First-principles data

the reactant complex of the gas-phase protolysis W(NH2)2Cl4 + NH3 → W(NH2)3Cl3 + HCl, singlet
functional: ωB97M-V//ωB97X-D3(BJ)
remark: not checked against measurements
relative enthalpy ΔH at 298 K (isolated reactants taken as zero): -64.6 kJ/mol

product-side complex on the gas-phase ligand-exchange pathway from RuH₂Cl₂ + AlH₃ to RuH₃Cl + AlH₂Cl, triplet electronic state
functional: r2SCAN-D4//ωB97X-D3(BJ)
remark: not checked against measurements
relative enthalpy ΔH at 298 K (isolated reactants taken as zero): -188.7 kJ/mol